GGA-PBEsol gives AgCuZn2 (#59) (at the lattice parameters of PdCuZn2) a phonon-limited resistivity at 300 K of 4.6 μΩ cm.
LDA gives MgPb2SSe2 (#164) a formation energy of -0.86 eV/atom.